Computed values

Q: What does r2SCAN ΔSCF on HSE06 geometries give for a Zr atom (bonded to 6 O at 2.03 to 2.63 Å; 4.4 Å from the defect's centre; 6.0 Å into the amorphous Hf0.5Zr0.5O2 from the interface) at interstitial H (charge +1; 4.6 Å into the amorphous Hf0.5Zr0.5O2 from the interface) in a stack of Hf0.5Zr0.5O2 on SiO2 (both amorphous) (remark: atoms' shifts narrowly missed their lab check; one small model of the interface)?
A: The Zr 3d core-level shift with respect to the mean binding energy in the interior of a-Hf0.5Zr0.5O2 without the defect is 0.43 eV.